[r2SCAN] Sc6Sn2O in Fm-3m: plasma frequency = 2.61 eV, rms Fermi velocity = 3.16 ×10⁵ m/s, resistivity times mean free path = 23.7 ×10⁻¹⁶ Ω m², spin polarisation of current = -20 %